Simulation summary

r²SCAN on HSE06 geometries run on gallium nitride, substitutional Li impurity at the Ga site, charge -1, spin 1/2, about C3v symmetry, nucleus: Li with 3 N at 1.96 Å, part of the defect, 2.45 Å from the atom with the most spin finished: ⁷Li isotropic hyperfine coupling constant = -6.54 MHz, ⁷Li dipolar hyperfine coupling T (A∥ = a_iso + 2T) = 2.10 MHz, ⁷Li quadrupolar coupling constant CQ = -0.40 MHz, integrated spin magnetization in the atom's Voronoi volume = 0.014 electrons